Formula & Symmetry & Functional & Remark & Result \\
\hline
CuInBi & F$\bar{4}$3m & DFT-r2SCAN & - & shear modulus G 7.1 GPa; Young's modulus E 20.6 GPa; Poisson's ratio (μ) 0.45; volumetric mass density 9.06 g/cm^3; bulk modulus B 65.4 GPa; universal anisotropic index 14 \\
Mg$_3$Ir$_2$Al & Fd$\bar{3}$m & DFT-r2SCAN & - & shear modulus G 65.9 GPa; Young's modulus E 166 GPa; Poisson's ratio (μ) 0.26; volumetric mass density 8.01 g/cm^3; bulk modulus B 116 GPa; universal anisotropic index 0.04 \\
CsPaV$_2$O$_7$ & P4/mmm & DFT-HSE06 & - & calculated minimum vertical gap between the valence and conduction bands 2.19 eV; calculated E$_g$ (with SOC) 2.09 eV \\
CsKZnI$_4$ & P2$_1$/m & r2SCAN+rVV10 & - & Zn–I nearest-neighbor distance 2.60 Å; K–I nearest-neighbor distance 3.50 Å; Cs–I nearest-neighbor distance 3.76 Å \\
Fe$_6$RhPt & P4/mmm & DFT-r2SCAN & - & imaginary part of the interband dielectric function at 0.5 eV 91; imaginary part of the interband dielectric function at 0.75 eV 49; imaginary part of the interband dielectric function at 1 eV 29; imaginary part of the interband dielectric function at 1.25 eV 25; imaginary part of the interband dielectric function at 1.5 eV 22; imaginary part of the interband dielectric function at 2 eV 20 \\
HfPdCuIn & F$\bar{4}$3m & DFT-r2SCAN & metallic, and in good metals electrons carry most of the heat & electronic thermal conductivity LσT at 300 K (Wiedemann–Franz) 30 W/mK; ratio of bulk modulus to shear modulus 3.43; longitudinal speed of sound 4.25 km/s; shear wave velocity 1.95 km/s; average speed of sound 2.19 km/s; Debye temperature 255 K; lower limit of lattice thermal conductivity 0.69 W/mK \\
CsCdScF$_6$ & Imma & DFT-r2SCAN & - & Sc–F nearest-neighbor distance 2.00 Å; Cd–F nearest-neighbor distance 2.18 Å; Cs–F nearest-neighbor distance 3.08 Å \\
KTe$_2$I$_8$ & C2/m & r2SCAN+rVV10 & - & average atomic basin volume of potassium from Bader analysis 26.4 Å3; average atomic basin volume of tellurium from Bader analysis 24.9 Å3; average atomic basin volume of iodine from Bader analysis 48.5 Å3 \\